DFT results

## ordered In0.5Al0.5S in Ima2, No. 46
PET-MAD-S 1.6 (machine-learned potential) results
K_0: 35 GPa

## BaCoS2O8 in R-3, No. 148, point defect Va_Co (q = 0), 48 atoms per supercell
HSE results
computed highest occupied to lowest unoccupied eigenvalue gap: 0.000 eV
total magnetization of the cell: 11 μB
largest atomic spin magnetic moment: 3.084 μB

## Th3P4-type La3Se4
WC results
density of states within about 0.4 eV of the Fermi energy: 0.753 states/eV per atom

## CaCu2P2 in P4/nmm, (100) surface, 6.0 Å film
BEEF-vdW results
remark: doubtful: it includes the strain energy of another functional's geometry
specific surface energy: 0.81 J m⁻²

## SbS2 in C2/m, sheet, 4 layers
HSE06+D3 results
computed energy band gap: 1.72 eV

## Si2CSn (100) in Fmm2, No. 42, 12.8 Å thin film
r²SCAN results
computed lowest direct band-gap energy E_dir: 0.887 eV

## Ti2GeO6 in C222
rigid-ion Morse (force field) results
G_Hill: 18.57 GPa
polycrystalline Young's modulus (Hill): 52.39 GPa
highest Γ-point phonon frequency of the simulation cell: 1006 cm-1
Poisson's ratio ν_H in the Hill approximation: 0.411
longitudinal acoustic velocity (polycrystalline average): 6.813 km/s
polycrystalline transverse sound velocity: 2.652 km/s

## Ti2SnN (11-20) in P63/mmc, No. 194, 6.3 Å thin film
LDA results
density of states within about 0.2 eV of the Fermi energy: 0.529 states/eV per atom

## YHOSe (100) in P21/m, No. 11, 15.4 Å thin film
HSE results
EA: 2.57 eV

## La2NiZnO6 in C2/m, No. 12, point defect Va_O (q = 0) (5-fold site), 40 atoms per supercell
GGA-PBEsol results
remark: doubtful
total magnetization of the cell: 0.216 μB
largest atomic spin magnetic moment: 0.192 μB

## MnIr2Al4 in R-3m, (0001) surface, 13.4 Å film
HSE results
density of states within about 0.2 eV of the Fermi energy: 0.307 states/eV per atom
spin polarization ratio near the Fermi energy: -44.95 %
largest atomic spin magnetic moment: 3.930 μB

## Ti8MnCu3 in P4/mmm, No. 123, point defect Cd_Cu (site 1 of 2), sublattice concentration 1/12
GGA-PBEsol results
density of states within about 0.4 eV of the Fermi energy: 1.014 states/eV per atom

## HfCo2Ga in P63/mmc, No. 194, point defect Ga_i (q = 0), 32 atoms per supercell
r²SCAN results
remark: doubtful
maximum host-atom displacement Δr_max: 2.347 Å

## Sn3ZnO4 in Amm2, No. 38
optB86b-vdW results
computed max. energy gap near E_F: 0.707 eV
computed highest occupied to lowest unoccupied eigenvalue gap: 0.707 eV

## orthorhombic perovskite CaHfS3
GGA-PBEsol results
cell volume per atom: 21.2 Å³/atom

## MgMnPt2 in P4/mmm, No. 123, point defect Mo_Mn, sublattice concentration 1/8
GGA-PBEsol results
remark: not the ground state
substitutional energy: 1.51 eV